First-principles data

CaCu2ZnAl (Imm2) by r²SCAN -> plasma energy 6.57 eV, RMS Fermi velocity 7.26 ×10⁵ m/s, ρ0 × λ 9.49 ×10⁻¹⁶ Ω m², ωp,min 5.85 eV, ωp,max 7.21 eV, ρλ product along the best axis 8.22 ×10⁻¹⁶ Ω m²
Ca2Rh3Ir2B4 (Fmmm, No. 69) by r²SCAN -> plasma energy 3.40 eV, RMS Fermi velocity 4.29 ×10⁵ m/s, ρ0 × λ 20.6 ×10⁻¹⁶ Ω m², ωp,min 2.95 eV, ωp,max 3.87 eV, ρλ product along the best axis 16.6 ×10⁻¹⁶ Ω m²
La4MgZn2Al (R-3m, No. 166) by r²SCAN -> plasma energy 3.16 eV, RMS Fermi velocity 3.09 ×10⁵ m/s, ρ0 × λ 17.2 ×10⁻¹⁶ Ω m², ωp,min 2.99 eV, ωp,max 3.23 eV, ρλ product along the best axis 16.3 ×10⁻¹⁶ Ω m²
Al3Te4 (R-3m, No. 166) by r²SCAN+rVV10 -> plasma energy 3.35 eV, RMS Fermi velocity 7.82 ×10⁵ m/s, ρ0 × λ 36.2 ×10⁻¹⁶ Ω m², ωp,min 1.20 eV, ωp,max 4.01 eV, ρλ product along the best axis 25.8 ×10⁻¹⁶ Ω m²
CaCu3Sn2 (C2/m, No. 12) by r²SCAN -> plasma energy 4.39 eV, RMS Fermi velocity 6.49 ×10⁵ m/s, ρ0 × λ 17.5 ×10⁻¹⁶ Ω m², ωp,min 2.89 eV, ωp,max 5.90 eV, ρλ product along the best axis 9.96 ×10⁻¹⁶ Ω m²
HfNbC2 (P4/mmm, No. 123) by r²SCAN -> plasma energy 6.17 eV, RMS Fermi velocity 7.73 ×10⁵ m/s, ρ0 × λ 10.2 ×10⁻¹⁶ Ω m², ωp,min 5.91 eV, ωp,max 6.67 eV, ρλ product along the best axis 8.95 ×10⁻¹⁶ Ω m²
WFe14Ge (Cmmm) by r²SCAN -> plasma energy 3.34 eV, RMS Fermi velocity 2.93 ×10⁵ m/s, ρ0 × λ 15.1 ×10⁻¹⁶ Ω m², ωp,min 2.52 eV, ωp,max 3.74 eV, ρλ product along the best axis 12.1 ×10⁻¹⁶ Ω m²
Ho5S7 (C2/m, No. 12) by r²SCAN -> plasma energy 2.23 eV, RMS Fermi velocity 6.23 ×10⁵ m/s, ρ0 × λ 63.1 ×10⁻¹⁶ Ω m², ωp,min 0.97 eV, ωp,max 3.39 eV, ρλ product along the best axis 28.1 ×10⁻¹⁶ Ω m²